formula & symmetry & system & theory & average DOS within approximately ±0.4 eV of the Fermi level [states/eV per atom] \\
\hline
VRh & Pmma, orthorhombic & in the TaRh lattice & optB88-vdW & 1.421 \\